Computed values

At the r²SCAN level, an O atom (bonded to 1 In, 1 Ga and 1 Zn; 3.23 Å from the defect) at interstitial H (charge +1; as a hydroxyl; nearest metals Ga at 2.3 Å, Ga at 2.3 Å, Zn at 2.5 Å, In at 2.9 Å and In at 3.0 Å) in low-density non-crystalline InGaZnO4 (mass density 5.53 g/cm³) (remark: not checked against measurements; a learned potential made the glass; includes a lasting rearrangement of the glass; without the cell's charged background, about 0.2 eV higher per unit of positive charge; with the core hole its sign may differ) shows an O 1s binding energy shift in the initial-state approximation, relative to the O mean in the pristine film of -0.37 eV and an O 1s binding energy shift without final-state effects, relative to the same atom in the absence of the defect of -0.11 eV. At the r²SCAN level, an O atom (bonded to 1 In and 3 Zn; 3.74 Å from the defect) at interstitial H (charge -1; as H on metal; nearest metals Zn at 1.6 Å, Zn at 1.7 Å, Zn at 2.6 Å, Zn at 2.6 Å and Zn at 2.8 Å) in amorphous In-Zn mixed oxide with a molar In-to-Zn ratio of 1:3 (remark: not checked against measurements; a learned potential made the glass; usually not the lowest form at this charge; includes a lasting rearrangement of the glass; without the cell's charged background, about 0.2 eV higher per unit of positive charge; with the core hole its sign may differ) shows an O 1s binding energy shift in the initial-state approximation, relative to the O mean in the pristine film of -0.10 eV and an O 1s binding energy shift without final-state effects, relative to the same atom in the absence of the defect of -0.14 eV.